{"compound": "C6H6Cl2N2O", "space_group": "P-1", "method": "HSE06+D3", "mass density [g/cm^3]": 1.634, "average nearest-neighbor distance ⟨dNN⟩ [Å]": 1.241, "a-axis lattice constant [Å]": 7.455, "unit cell dimension b [Å]": 7.545, "cell length c [Å]": 7.602, "avg. 1NN shell distance (Cl site) [Å]": 2.109}
{"compound": "In3BN2Sb2", "space_group": "Pm", "method": "r2SCAN+D3(BJ)", "mass density [g/cm^3]": 6.312, "average nearest-neighbor distance ⟨dNN⟩ [Å]": 2.183, "a-axis lattice constant [Å]": 5.497, "unit cell dimension b [Å]": 2.924, "cell length c [Å]": 10.30, "interaxial angle β in the conventional cell [degrees]": 95.33}
{"compound": "Ag8CuBi3", "space_group": "P3m1", "method": "DFT-r2SCAN", "mass density [g/cm^3]": 10.19, "average nearest-neighbor distance ⟨dNN⟩ [Å]": 2.860, "a-axis lattice constant [Å]": 3.201, "cell length c [Å]": 28.53, "avg. 1NN shell distance (Bi site) [Å]": 3.184}
{"compound": "SrPt2P2", "space_group": "I4/mmm", "method": "DFT-r2SCAN", "mass density [g/cm^3]": 10.03, "average nearest-neighbor distance ⟨dNN⟩ [Å]": 2.572, "a-axis lattice constant [Å]": 4.305, "cell length c [Å]": 9.648, "average Pt-site bond length (4 nearest neighbors) [Å]": 2.489}
{"compound": "SrTiF6", "space_group": "R-3m", "method": "DFT-PBEsol", "mass density [g/cm^3]": 4.029, "average nearest-neighbor distance ⟨dNN⟩ [Å]": 1.966, "a-axis lattice constant [Å]": 7.145, "cell length c [Å]": 6.977, "average Ti-site bond length (6 nearest neighbors) [Å]": 1.870}
{"compound": "NaBiS2", "space_group": "Cm", "method": "DFT-HSE06", "mass density [g/cm^3]": 4.998, "average nearest-neighbor distance ⟨dNN⟩ [Å]": 2.702, "a-axis lattice constant [Å]": 13.87, "unit cell dimension b [Å]": 7.927, "cell length c [Å]": 8.513, "interaxial angle β in the conventional cell [degrees]": 122.8}
{"compound": "Ir3CuAl4", "space_group": "I4/mmm", "system": "I4/mmm atomic arrangement with 50% mixed pairs", "method": "DFT-r2SCAN", "mass density [g/cm^3]": 11.62, "average nearest-neighbor distance ⟨dNN⟩ [Å]": 2.575, "a-axis lattice constant [Å]": 4.181, "cell length c [Å]": 24.45}
{"compound": "2H-InAgO2", "space_group": "P63/mmc", "method": "DFT-PBEsol", "mass density [g/cm^3]": 7.213, "average nearest-neighbor distance ⟨dNN⟩ [Å]": 2.090, "a-axis lattice constant [Å]": 3.286, "cell length c [Å]": 12.54, "average In-site bond length (6 nearest neighbors) [Å]": 2.181}
{"compound": "SnS", "space_group": "P-6m2", "experimental value": "SnS (herzenbergite, GeS type, Pnma): density = 5.197 g/cm³ (298 K, X-ray diffraction)", "method": "DFT-PBEsol", "mass density [g/cm^3]": 5.407, "average nearest-neighbor distance ⟨dNN⟩ [Å]": 2.876, "a-axis lattice constant [Å]": 3.771, "cell length c [Å]": 3.759, "average Sn-site bond length (6 nearest neighbors) [Å]": 2.876}
{"compound": "Ba2SrZn3In9", "space_group": "Fmm2", "method": "DFT-r2SCAN", "mass density [g/cm^3]": 6.539, "average nearest-neighbor distance ⟨dNN⟩ [Å]": 2.906, "a-axis lattice constant [Å]": 6.709, "unit cell dimension b [Å]": 20.00, "cell length c [Å]": 12.05, "average Zn-site bond length (5 nearest neighbors) [Å]": 2.782}
{"compound": "Sc4AgGa2In", "space_group": "R-3m", "method": "DFT-r2SCAN", "mass density [g/cm^3]": 5.607, "average nearest-neighbor distance ⟨dNN⟩ [Å]": 2.902, "a-axis lattice constant [Å]": 4.832, "cell length c [Å]": 23.81, "average Ga-site bond length (14 nearest neighbors) [Å]": 3.162}
{"compound": "BiAsTe3", "space_group": "C2/m", "method": "r2SCAN+D3(BJ)", "mass density [g/cm^3]": 6.917, "average nearest-neighbor distance ⟨dNN⟩ [Å]": 2.906, "a-axis lattice constant [Å]": 20.65, "unit cell dimension b [Å]": 4.219, "cell length c [Å]": 7.394, "interaxial angle β in the conventional cell [degrees]": 96.47}